DFT results

Compound & Symmetry & Method & Result \\
\hline
Ca$_2$MnO$_3$(PO$_4$) & No. 8 & r²SCAN+U shifted to the HSE06 gap & photon energy at which the direct absorption coefficient reaches 1 μm⁻¹ 3.39 eV; theoretical blueshift of the absorption onset from the bandgap 0.04 eV; photon energy at which the direct absorption coefficient reaches 10 μm⁻¹ 3.99 eV; absorption coefficient at 589 nm from direct transitions 0.00 per μm; ideal solar cell efficiency for a 0.5 μm thick absorber with direct absorption only 1.7 % \\
Ni$_4$ZnIn & No. 12 & r²SCAN & absorption cross section per unit volume of a small sphere in water from 400 to 700 nm 23 μm²/μm³; absorption cross section per unit volume of a small sphere in water from 700 to 1350 nm 5.8 μm²/μm³ \\
Cs3NbH8 & Cm & r²SCAN & energy offset between the first and second valence bands 0.01 eV \\
Ta$_5$Mo$_4$Au & No. 123 & r²SCAN & mean Bader charge on tantalum atoms 0.71 e; mean Bader charge on molybdenum atoms -0.56 e; mean Bader charge on gold atoms -1.33 e \\